We ran hybrid DFT (HSE06) on CsHg intermetallic (P-1) and found that its ΔHf is -0.22 eV per atom.
Experimentally, NiSi (Pnma) has a formation enthalpy of -89.6 kJ/mol (298 K). When nickel monosilicide (C2/m) is calculated with r2SCAN+rVV10, the ΔHf is -0.41 eV per atom.